Zn2HfO4 [P4_122, #91] was studied in r2SCAN meta-GGA, where its bulk modulus equals 164 GPa. Within r2SCAN meta-GGA, ZrGa8C7 [R-3m, #166] is found to have a bulk modulus of 156 GPa. Within r2SCAN+rVV10, barium chloroiodide [P4/nmm, #129] is found to have a bulk modulus of 30 GPa. K2CdO2 [Pbcn, #60] was studied in r2SCAN+rVV10, where its bulk modulus equals 49 GPa. TiTa4W3 [Pmmm, #47] was studied in r2SCAN meta-GGA, where its bulk modulus equals 228 GPa. CaAl2Se2S2 [Cccm, #66] was studied in r2SCAN meta-GGA, where its bulk modulus equals 41 GPa. Within r2SCAN+rVV10, aluminum monoselenide [R3m, #160] is found to have a bulk modulus of 31 GPa. Sr3Bi2O [Cmcm, #63] was studied in r2SCAN meta-GGA, where its bulk modulus equals 37 GPa. InAs2Te [P4/mmm, #123] was studied in r2SCAN+rVV10, where its bulk modulus equals 69 GPa. Within r2SCAN meta-GGA, Ga35VN36 [P3m1, #156] is found to have a bulk modulus of 196 GPa. antimony triazide [R-3, #148] was studied in r2SCAN+rVV10, where its bulk modulus equals 19 GPa. Sc16MgCo24Ir7 [C2/m, #12] was studied in r2SCAN meta-GGA, where its bulk modulus equals 149 GPa. Within r2SCAN+rVV10, Ba2NdAlO5 [P2_1, #4] is found to have a bulk modulus of 69 GPa. Ag2HgGeTe3S [Cm] was studied in r2SCAN+rVV10, where its bulk modulus equals 39 GPa. TiSn4O10 [P4_2/mnm, #136] was studied in r2SCAN meta-GGA, where its bulk modulus equals 213 GPa. Within r2SCAN+U, Li3V5O10 [P-1, #2] is found to have a bulk modulus of 97 GPa. Within r2SCAN meta-GGA, Cr3N [C222_1, #20] is found to have a bulk modulus of 125 GPa. Within r2SCAN+rVV10, Sm2SnI2 [R-3m, #166] is found to have a bulk modulus of 24 GPa. TaTeS [P2_1/m, #11] was studied in r2SCAN+D4, where its bulk modulus equals 35 GPa. Within r2SCAN+U, NbVO4 [P2_1/c, #14] is found to have a bulk modulus of 219 GPa. Fe5Ni2 [C2/m, #12] was studied in r2SCAN meta-GGA, where its bulk modulus equals 182 GPa. gamma-Li8Ag5 was studied in r2SCAN meta-GGA, where its bulk modulus equals 37 GPa. CuZr7O16 [P1, #1] was studied in r2SCAN meta-GGA, where its bulk modulus equals 177 GPa. Zn17W18MoN36 [P-3m1, #164] was studied in r2SCAN meta-GGA, where its bulk modulus equals 288 GPa.